Calculated properties

Within r²SCAN, sodium hexafluoroindate (Na3InF6) (R-3) is found to have a me* of 0.63 m_0.
Within r²SCAN+rVV10, AlAsS3 (C2/m) is found to have a me* of 0.38 m_0.
H8Na2Pt (C2/m) was studied in r²SCAN, where its me* equals 0.50 m_0.
CsZnNpTe3 (Cmcm) was studied in r²SCAN+rVV10, where its me* equals 0.42 m_0.
Within r²SCAN, Ba2IKO6 (R-3) is found to have a me* of 0.66 m_0.
Pt2ScSn2Ta (Pmn21) was studied in r²SCAN, where its me* equals 0.95 m_0.
Within r²SCAN+rVV10, Hg2NaO4Tc (I-4m2) is found to have a me* of 6.70 m_0.
AcAsHLi (P4/nmm) was studied in r²SCAN, where its me* equals 0.35 m_0.
Within r²SCAN, O8RhSr4Ta (Cmmm) is found to have a me* of 0.47 m_0.
AgBr6Na2Ni (P1) was studied in r²SCAN+U+rVV10, where its me* equals 1.30 m_0.
Within r²SCAN, H4I2KN (I41/amd) is found to have a me* of 0.35 m_0.
(NH4)2CuCl4·2H2O (P42/mnm) was studied in r²SCAN+rVV10, where its me* equals 24.00 m_0.